Crystal	Symmetry	Case	Theory	Remark	Result
Al2RhRu(110)	Fm-3m, #225	10.5 Å thick	HSEsol	doubtful	density of states within about 0.2 eV of the Fermi energy 0.224 states/eV per atom
InPtTh(10-10)	P-62m, #189	19.5 Å thick	HSE	-	theoretical energy band gap 0.00 eV
HRhS2	Pmn21, #31	atomically thin sheet, 1L nanosheet	MACE-MPA-0+D3(BJ) (machine-learned potential)	-	heat of formation -0.36 eV atom⁻¹
PdPtCo2Si2	P4mm, #99	substitutional Fe impurity at the Co site (FeCo), 25% Fe-doped	PBEsol+DMFT	-	long-time d-shell moment in the paramagnet (maximum over sites) 2.048 μ_B; largest instantaneous d-shell magnetic moment 2.386 μ_B